DFT results

At the DFT-PBEsol level, a Ta atom occupying a Ti lattice site (14-fold site) in Ti3NbMn4 in Pmmm, No. 47 (1 in 12) shows an average DOS within approximately ±0.4 eV of the Fermi level of 0.958 states/eV per atom.